1. MgCoNi in Amm2, no. 38: r2SCAN meta-GGA ferromagnetic stabilization energy at fixed geometry 23.2 meV per magnetic atom, shift in FM stabilisation energy relative to antiparallel order for each 1% of volume expansion 0.32 meV per magnetic atom, ratio of local moment magnitudes in the ferromagnetic state to those in the antiferromagnetic state 1.09, excess volume ΔV/V of the FM configuration over the antiparallel configuration 0.10 %
2. Sc6Co16Si7 in Fm-3m: r2SCAN meta-GGA ferromagnetic stabilization energy at fixed geometry -19.9 meV per magnetic atom, shift in FM stabilisation energy relative to antiparallel order for each 1% of volume expansion -3.27 meV per magnetic atom, ratio of local moment magnitudes in the ferromagnetic state to those in the antiferromagnetic state 0.73, excess volume ΔV/V of the FM configuration over the antiparallel configuration -1.40 %
3. MnPt2Al4 in R-3m, no. 166: r2SCAN meta-GGA ferromagnetic stabilization energy at fixed geometry -21.2 meV per magnetic atom, shift in FM stabilisation energy relative to antiparallel order for each 1% of volume expansion 1.19 meV per magnetic atom, ratio of local moment magnitudes in the ferromagnetic state to those in the antiferromagnetic state 1.00, excess volume ΔV/V of the FM configuration over the antiparallel configuration 0.12 %